Calculated properties

| compound | case | method | remark | segregation energy from a substitutional site in bulk Mo (negative if bound) [eV] |
|---|---|---|---|---|
| Mn-doped Σ3 (112)[1-10] symmetric tilt grain boundary in bcc Mo | substituting for Mo 1.4 Å from the boundary plane, one solute atom per 0.73 nm² | DFT (r2SCAN) | this method missed its lab check | -0.08 |